- ScIn2S4Br (space group C2/m): r2SCAN electron effective mass 0.53 m0
- MgSiO3 (space group #12): r2SCAN electron effective mass 0.44 m0
- AgNa2AsO4 (space group #82): r2SCAN+D3(BJ) electron effective mass 0.41 m0
- Ba6Se3TeS2 (space group #12): PBEsol (remark: doubtful) electron effective mass 0.40 m0
- CuYSe2 (space group #166): LDA electron effective mass 0.58 m0
- In3AsS2Se4 (space group #8): r2SCAN+SOC (remark: doubtful) electron effective mass 0.55 m0
- LaRhTe (space group F-43m): HSE06 electron effective mass 0.31 m0
- ZnSc2GeO6 (space group #148): MS1 electron effective mass 0.53 m0